reaction of adsorbed HI with adsorbed Cl to form adsorbed HCl and adsorbed I on tungsten (110) | harmonic transition-state theory on optB88-vdW//rev-vdW-DF2 (remark: the same calculation in rev-vdW-DF2 missed its lab check on barriers) | log10 of the forward rate constant in s⁻¹ at 200 °C, per site at unit coverages: 10.8 | log10 of the forward rate constant in s⁻¹ at 300 °C, per site at unit coverages: 11.2 | log10 of the forward rate constant in s⁻¹ at 400 °C, per site at unit coverages: 11.4 | log10 of the reverse rate coefficient in s⁻¹ per surface site at 300 °C, for unit coverages of the reacting species: 9.8